When Si dangling bond with two Si and one O back bonds near the Si(001)/HfSiO$_{4}$ interface (0.7 Å into the Si from interface 1, the upper (001) face of Si against HfSiO4, total charge 0, reaction: Si• + H2 → Si-H + H) is calculated with DFT-HSE06 (remark: one path at one site in one model; this method missed its lab check), the reaction energy for infinitely separated reactants and products is 0.99 eV.
When the reaction Si-Si + CH3OH → Si-OCH3 + H-Si of one molecule with one Si-Si bond in hydrogenated amorphous silicon-carbon alloy (a-SiC:H) with 42 at.% H (model composition Si$_{40}$C$_{44}$H$_{60}$) (scission of a representative 2.38 Å Si–Si bond, attacked end attached to 3 C and 1 Si, leaving end to 3 C and 1 Si at 97°, 109° and 115° relative to the scissile bond) is calculated with r2SCAN+rVV10 (remark: the glass is a bond-switching model; other bonds change too), the zero-point correction to E$_{TS}$, with the free gas and the empty glass as reference is -0.07 eV and the change in zero-point energy on reaction (from the free molecule and the empty glass) is 0.01 eV.